inverse spinel Fe2MgO4 (No. 74) by r2SCAN+U => average electron effective mass 2.40 m_e
NbAsO4 (P-1) by r²SCAN => average electron effective mass 1.90 m_e
Cl6CsTiTl (No. 149) by r2SCAN+rVV10 => average electron effective mass 19.00 m_e
CaCoH6K (No. 216) by r²SCAN => average electron effective mass 0.85 m_e
Tl4BiCl7 (C2/m) by r2SCAN+rVV10 => average electron effective mass 0.31 m_e
C13H8F2O (No. 15) by r2SCAN+rVV10 => average electron effective mass 7.20 m_e
HoNa3O7Si2 (No. 176) by r²SCAN => average electron effective mass 0.52 m_e
FeLi3O4 (No. 13) by r2SCAN+U => average electron effective mass 6.90 m_e
CdZnSi2As4 (I-4) by r²SCAN => average electron effective mass 0.11 m_e
Cu(IO3)2 (P21/m) by r2SCAN+rVV10 => average electron effective mass 3.30 m_e
P2Rb4Se9 (No. 15) by r2SCAN+rVV10 => average electron effective mass 1.80 m_e
K3SbS4 (Cmc21) by r2SCAN+rVV10 => average electron effective mass 1.00 m_e
Bi3O4Cl (P4/mmm) by r²SCAN => average electron effective mass 0.32 m_e
C13H8Cu2N2O5 (C2/c) by r2SCAN+rVV10 => average electron effective mass 6.30 m_e
CH6N5NaO3 (No. 15) by r2SCAN+rVV10 => average electron effective mass 6.20 m_e
C7H5F2NO (No. 4) by r2SCAN+rVV10 => average electron effective mass 4.00 m_e
CsRbSr2As2 (P4mm) by r2SCAN+rVV10 => average electron effective mass 0.26 m_e
NiO2Se (No. 1) by r2SCAN+U => average electron effective mass 4.30 m_e
Cl6NaPbTl (No. 163) by r2SCAN+rVV10 => average electron effective mass 6.00 m_e
LaTiO2N (Imma) by r²SCAN => average electron effective mass 0.93 m_e
S5SnSr2 (No. 18) by r²SCAN => average electron effective mass 0.41 m_e
AsBiO3 (No. 14) by r2SCAN+rVV10 => average electron effective mass 0.62 m_e
AmPRbS4 (No. 11) by r2SCAN+rVV10 => average electron effective mass 0.74 m_e
Cu3NbSe2Te2 (No. 35) by r2SCAN+rVV10 => average electron effective mass 1.00 m_e
CrF6NaSn (No. 163) by r2SCAN+U => average electron effective mass 2.40 m_e
CdCl8Y2 (No. 12) by r2SCAN+rVV10 => average electron effective mass 2.20 m_e
D-type Ho2S3 by r²SCAN => average electron effective mass 0.66 m_e
Cl3Re (No. 166) by r2SCAN+rVV10 => average electron effective mass 35.00 m_e
BaH2O8Te2 (No. 14) by r²SCAN => average electron effective mass 0.58 m_e
FeNiSe4 (No. 14) by r²SCAN => average electron effective mass 0.53 m_e
Cs2NaTlBi2 (Ibam) by r2SCAN+rVV10 => average electron effective mass 0.68 m_e
BiVO3 (P21/c) by r2SCAN+U => average electron effective mass 5.50 m_e